Computed values

Q: What does PET-OMat-S+D3(BJ) (machine-learned potential) give for Bi replacing Mo (site 1 of 3) in WMo$_3$S$_2$Se$_6$ [Cm, no. 8] (site fraction 1/6)?
A: The energy of substitution is 5.05 eV.